DFT results

Crystal; Symmetry; Case; Method; Remark; net magnetic moment of the simulation cell (spin only) [μ_B]; Maximum local spin moment [μ_B]
Al5PAsSb3; R3m; Si substituting for Al (next to 3 P and 1 Sb), 1 in 20; rMS-RPBEl; doubtful: the moment doesn't fit the electron count, so bands are partly filled on this k-mesh; 0.558; 0.090
Hf₃Sn₂S₇Se₃; P3m1; substitutional As on the Se site (site 3 of 3), on 1 of 9 sublattice sites; r2SCAN+D3(BJ); doubtful: the moment doesn't fit the electron count, so bands are partly filled on this k-mesh; 0.750; 0.189
SiO₂; C2/m; substitutional P on the Si site (site 1 of 3), on 1 of 12 sublattice sites; r2SCAN; -; 1; 0.128
Zn2Si3O8; C2/m; Ga substituting for Zn, 1 in 6; PBEsol; -; 0.926; 0.133